Calculated properties

Fe-Co-Ni compound FeCo2Ni in P4/mmm, uniaxially strained by -2% along [100] | PET-OMat-S (machine-learned potential) | energy relative to the unstrained cell: 1.539 meV/atom | uniaxial stress, positive in tension: -2.202 GPa
Ba2ZrSnO6 in P4/mmm, +3% biaxial strain in the (100) plane, other dimensions held | WC | energy relative to the unstrained cell: 29.08 meV/atom | mean in-plane stress, positive in tension: 9.912 GPa